PBEsol gives the band of the Ge-H stretch of GeH bonded to three Ge (8 modes per cell) on H-terminated Ge(100)-(2×1) (one H per dimer atom) (in-plane cell area of 1.3 nm²) a harmonic wavenumber (intensity-weighted mean) of 1999 cm-1.

HSE06 ΔSCF on r2SCAN geometries gives C on O's site next to C on Si's site in alpha-quartz SiO2 (P3221) (charge 0, atom: C with 1 C at 1.36 Å, 1 O at 1.40 Å and 1 Si at 1.88 Å, part of the defect) (remark: such values missed their lab check) a core-level C 1s binding-energy shift (relative to C on Si's site at charge 0) of -6.99 eV.

rev-vdW-DF2 gives Al/Rh-terminated RhAl(110) with adsorbed HF a zero-point energy change on adsorption of 0.02 eV, a net Bader charge on the adsorbate of -0.11 e, a work function change on adsorption (one adsorbate per 1.01 nm²) of 0.62 eV and a highest harmonic wavenumber of the adsorbate of 3462 cm-1.

r2SCAN predicts that a Ga dangling bond (backed by three N) near the interface of Si3N4 on the polar faces of GaN (0.6 Å into the GaN from interface 1, the Ga face, (0001), of GaN against Si3N4) (remark: one site in one model; shallow levels aren't counted) has a stable charge with the Fermi level at the VBM of GaN of 1 e and a stable charge with the Fermi level at the CBM of GaN of 0.00 e.

r2SCAN+rVV10 predicts that the reaction Si3H8(g) + H* → SiH3* + Si2H6(g) (exchange with a surface group; the molecule's Si atom gives one of its own H atoms to the leaving group, and takes the surface's) at a surface Ge atom next to Ge on H-covered Si(001)-2×1 (2.36 nm² cell) has a Si-Ge distance at the transition state (a bond that the reaction forms) of 3.58 Å, a Si-H distance at the transition state (a bond that the reaction forms, shorter of two) of 1.61 Å, a Si-H distance at the transition state (a bond that the reaction forms, longer of two) of 2.13 Å, a Si-Si distance at the transition state (a bond that the reaction breaks) of 2.90 Å, a Si-H distance at the transition state (a bond that the reaction breaks) of 1.67 Å and a Ge-H distance at the transition state (a bond that the reaction breaks) of 1.58 Å.

HSE06 predicts that near-interface V_O in a SiO2/Si3N4 stack (interface 2, depth 1.4 Å into a-SiO2, 2 silicon neighbors) (remark: one site in one model; the defect moves or rebonds away from this site; this method missed its lab check) has a transition level above valence band of amorphous Si3N4 (+2/0) of 0.40 eV, a transition level below conduction band of amorphous Si3N4 (+2/0) of 4.05 eV, a transition level above valence band of amorphous SiO2 (+2/0) of 2.73 eV and a transition level below conduction band of amorphous SiO2 (+2/0) of 4.74 eV.

B2GP-PLYP-D3(BJ)//ωB97X-D3(BJ) gives the gas-phase dissociative electron attachment e⁻ + Zr(NEtMe)2 → Zr(NEtMe) + NEtMe⁻ (remark: not checked against measurements; a ground state's spin is unsure) a thermochemical threshold energy at 0 K of 3.32 eV.

PBEsol predicts that the band of the Si-H stretch of SiH bonded to Ge and two Si (one mode per cell) at the reacting site after the step H* + H* → H2(g) (with one atom from each of two neighbouring top atoms that aren't dimerised (SiH-H and GeH-H); each site atom also has an outer H) on Si(001)-(2×1):H surface (in-plane cell area of 2.4 nm²) (remark: the product may have lower forms) has a mean length of the stretching bonds of 1.506 Å.

r2SCAN + T-matrix and Boltzmann transport predicts that Mn on C's site in cubic diamond (C) (charge -1, no free-carrier scattering, 1e20 defects/cm³) (remark: this method missed its lab check on dopants that give free carriers) has a mean phonon-defect scattering rate from the mass change alone (4 THz) of 0.68 ns⁻¹, a mean phonon-defect scattering rate from the mass change alone (6 THz) of 5.0 ns⁻¹, a mean phonon-defect scattering rate from the mass change alone (8 THz) of 31 ns⁻¹, a mean phonon-defect scattering rate from the mass change alone (12 THz) of 370 ns⁻¹, a mean phonon-defect scattering rate from the mass change alone (16 THz) of 92 ns⁻¹ and a mean phonon-defect scattering rate from the mass change alone (24 THz) of 74 ns⁻¹.

transition-state theory on rev-vdW-DF2//r2SCAN+rVV10 gives HfCl4 adsorbed on a full inhibitor layer of methanesulfonic acid (bound by MeSO3H → CH3SO3* + ½ H2; 5.4 per nm²), less one molecule per cell, on pristine Cu(111) (A = 1.48 nm² per cell) (remark: not checked against measurements; the inhibitors move aside, over an unknown barrier; the reference layer relaxed to a lower form; with estimated vibrations) a Arrhenius activation energy of molecular desorption (250 °C) of 1.79 eV, a log10 of the rate constant of molecular desorption in s⁻¹ (150 °C) of -4.5, a log10 of the rate constant of molecular desorption in s⁻¹ (250 °C) of -0.4 and a log10 of the rate constant of molecular desorption in s⁻¹ (350 °C) of 2.4.

HSE06 (relaxed in HSE06) predicts that interstitial H in a-InGaZnO4 at a reduced density of 5.24 g/cm³ (168-atom model no. 3, EF = E_CBM, chemical potential from ½H2) (remark: a learned potential made the glass; not checked against measurements) has a formation energy at the most stable site (charge +1) of -1.12 eV, a formation energy at the most stable site (charge -1, counting only the hydride at -1) of 0.15 eV and a formation energy at the most stable site (charge -1, as a hydroxyl beside two trapped electrons) of -0.77 eV.

r2SCAN predicts that the H–C complex (H(i)–C(O)) in ordered Hf0.5Zr0.5O2 (Pc) (polar orthorhombic phase, Hf and Zr in alternate (001) planes, charge +1, at a 3-fold site of O, C1 symmetry, local vibrational mode: the 3rd highest of 4, a bend or wag of H across its bond to C) (remark: the structure may be metastable in r2SCAN) has an isotope shift of the harmonic wavenumber (¹³C in place of ¹²C at the defect's C) of -12.3 cm-1.

ωB97M-V//ωB97X-D3(BJ) predicts that the gas-phase dissociation IrCp(CO)(PMe3)⁻ → Ir(CO)(PMe3) + Cp⁻ (remark: not checked against measurements; the ion is at best metastable; a dipole-bound anion wouldn't show in this basis) has a dissociation energy at 0 K of 1.64 eV.

RPBE//PBE0-D3(BJ) predicts that the gas-phase reaction SiH3N(C(CH3)(NCH3))(CH3) → HMe-amd + SiH2 (HMe-amd: N,N'-dimethylacetamidine) (remark: not checked against measurements) has a reaction enthalpy at 298 K of 239.8 kJ/mol.

LAK on r2SCAN geometries gives a Ga atom (bonded to 5 O; 3.27 Å from the defect) at an O vacancy holding one H (charge -1; as H on metal; the missing O was bonded to 3 Ga; nearest metals Ga at 1.6 Å, Ga at 1.8 Å, Ga at 2.1 Å, Ga at 3.4 Å and Ga at 3.4 Å) in amorphous Ga-Zn-O with Ga:Zn = 5:1 (remark: such values missed their lab check; a learned potential made the glass; metals trap two of the electrons, and in HSE06 such forms are almost never as stable as charge +1; the sign means little, as η is near 1) a quadrupole coupling C_Q of ⁷¹Ga of -12.2 MHz.

RPBE//rev-vdW-DF2 predicts that the reaction tmm* → CH2C(CH)CH2* + H* on Mo(111) (tmm: trimethylenemethane) has an activation barrier from the adsorbed reactant of 1.02 eV.

PBEsol ΔSCF on r2SCAN+rVV10 geometries predicts that a surface Si atom (bonded to 4 Ni and Si, and to C of the adsorbate; level with the adsorbate-free surface's top heavy atom; one of 3 alike) beside intact adsorbed benzene on bare, unpassivated NiSi(010) (space group No. 62, Pnma setting, b shortest) (surface concentration Γ = 0.89 nm⁻²) (remark: its lab check passed, but had no case like this; the thin slab distorts; the surface is metastable, as it has a lower form) has a core-level Si 2p3/2 binding energy (from the Fermi level, calibrated to one measured line) of 99.76 eV and a core-level Si 2p3/2 binding-energy shift (relative to the substrate's own line) of -0.01 eV.

HSE06 on r2SCAN geometries predicts that an O atom (bonded to 3 In and 1 Zn; 3.98 Å from the defect) at interstitial H (charge -1; as a hydroxyl; nearest metals Zn at 2.2 Å, In at 2.6 Å, Zn at 2.9 Å, In at 3.1 Å and In at 3.1 Å) in amorphous In-Zn-O with In:Zn = 2:1 (remark: such values missed their lab check; a learned potential made the glass; the structure isn't a minimum in HSE06; it may ionize in a larger cell; metals trap two of the electrons, and in HSE06 such forms are almost never as stable as charge +1; includes a lasting rearrangement of the glass; the sign means little, as η is near 1) has a quadrupole coupling C_Q of ¹⁷O of 2.79 MHz.

r2SCAN + a Boltzmann size-effect model predicts that CrB-type ScSi (Cmcm) (single-crystalline, (111) top surface, in-plane current with I ⟂ [1-10], specularity parameter p = 0 at all surfaces) (remark: not checked against measurements; its bulk resistivity comes from a calculation that missed its lab check) has a thin-film resistivity at 295 K (5 nm thick) of 52.6 μΩ cm, a thin-film resistivity at 295 K (10 nm thick) of 40.5 μΩ cm and a thin-film resistivity at 295 K (20 nm thick) of 33.8 μΩ cm.

r2SCAN+rVV10 predicts that t-phase Hf0.5Zr0.5O2 (space group P42/nmc) with 12.5 cation% Sc and 12.5 cation% Ta (relaxed lattice parameters and positions (zero stress), one Hf12Zr12Sc4Ta4O64 SQS, no configurational averaging) (remark: not checked against measurements) has a mean optical permittivity of 4.96.

scalar-relativistic LDA gives an isolated pair of neutral Mg and W atoms (lowest electronic state found, classical scattering by the repulsive part of the potential, by centre-of-mass energy) (remark: not checked against measurements) a momentum-transfer cross section (at 100 eV) of 3.78 Å², a momentum-transfer cross section (at 300 eV) of 2.24 Å², a momentum-transfer cross section (at 1000 eV) of 1.14 Å² and a momentum-transfer cross section (at 3000 eV) of 0.577 Å².

r2SCAN gives Ge (Fd-3m) with As on 1.85% of the Ge sites (8.1×10²⁰ cm⁻³) (periodic array of neutral dopants, at the undoped r2SCAN lattice) (remark: not checked against measurements; rough, as the carriers share unlike valleys) a calculated change in the band gap from the dopants' lattice strain alone of -0.021 eV.

LDA predicts that TiO2 in its rutile form ((110) film clamped to the lattice of IrO2, space group Cmm2, the ideal rutile cell's axes a ≤ b) (remark: not checked against measurements) has a lattice constant a of 4.456 Å, a lattice constant b of 4.456 Å, a lattice constant c of 3.140 Å, a volume per formula unit of 31.16 Å³ and a largest deviation of a cell angle from 90° of 0.4 degrees.

ωB97M-V/SMD//B3LYP-D4 with no outer waters gives aqueous [CrCl4(H2O)2]⁻ (octahedral, quartet) a HOMO energy of -9.483 eV, a LUMO energy (may be a diffuse state) of -0.153 eV, a continuum solvation energy of -298.9 kJ/mol and a dipole moment (about the center of mass) of 14.41 D.